Calculated properties

With DFT-LDA, we obtain for RhAsS in Pmn2₁ (remark: doubtful: it includes the strain energy of another functional's geometry) a formation energy of -0.7 eV per atom.

With rev-vdW-DF2, we obtain for SiAsS in P-1 a volume of 23 Å³ per atom.

With r2SCAN meta-GGA, we obtain for PdPtZrMg in F-43m a lattice constant a of 6.511 Å.

Calculations on Zr₂Hf₅C₃N₄ in Cm with DFT (PBEsol) yield a density of states within about 0.4 eV of the Fermi level of 0.240 states/eV per atom.

Calculations on a neutral Pd-site vacancy (V(Pd)) (5-fold site) in Bi₄AgPd₃Sr₂ in P-4m2 (relative to the pure elements, supercell of 30 atoms) with HSE06 hybrid DFT (remark: doubtful: it includes the strain energy of another functional's geometry) yield a formation energy of 1.1 eV.

With SOGGA, we obtain for Ge substituting for Si in LiGaSi2O6 in C2/c (1 in 8) (remark: doubtful: it includes the strain energy of another functional's geometry) a substitution energy of 3.5 eV.

Calculations on KMgSbBr6 in P312 with OFR2 yield a formation energy of -1.4 eV per atom.

Calculations on La substituting for Ba in BaCa2Mg in C2/m (1 in 8) with r2SCAN meta-GGA yield a density of states within about 0.4 eV of the Fermi level of 1.043 states/eV per atom.

With r2SCAN meta-GGA, we obtain for a neutral Ca antisite on the Al site (Ca(Al)) in AlCaF₆ in Fm-3m (relative to the pure elements, supercell of 32 atoms) (remark: doubtful) a formation energy of 7.6 eV.

Calculations on the Pb₄MgS₄Se (0 1 0) surface in C2/m (d_slab = 8.2 Å) with HSE06 hybrid DFT yield a calculated band gap of 2.2 eV.

With DFT-LDA, we obtain for Cd replacing Bi (Cd(Bi)) (site 2 of 3) in nevskite (BiSe) in P-3m1 (sublattice concentration 1/18) (remark: doubtful) a substitution energy of -0.1 eV.

With PET-OMAD-S (machine-learned potential), we obtain for a neutral Zn-site vacancy (V(Zn)) (next to 10 Zn) in Zn₁₁PdZr in P-1 (relative to the pure elements, supercell of 26 atoms) a formation energy of 0.8 eV.

Calculations on the In₃CuLa (1 0 0) surface in I4mm (d_slab = 9.0 Å) with r2SCAN meta-GGA yield a surface energy of 0.9 J/m².

Calculations on Cd substituting for In (site 1 of 2) in InGaAs2 in Pmm2 (1 in 6) with DFT (PBEsol) yield a substitution energy of 0.7 eV.

Calculations on Sc3RuAg2 in P4/mmm with DFT (PBEsol) yield a density of states within about 0.2 eV of the Fermi level of 0.738 states/eV per atom, a shear modulus (Hill average) of 44.81 GPa, a Young's modulus (Hill average) of 118.0 GPa, an elastic constant C11 of 181.8 GPa, an elastic constant C12 of 70.26 GPa and an elastic constant C13 of 83.54 GPa.

With rMS-RPBEl, we obtain for Ge replacing As (Ge(As)) in Ta₄C₂SbAs in P-6m2 (sublattice concentration 1/4) (remark: doubtful: it includes the strain energy of another functional's geometry) a substitution energy of 0.5 eV.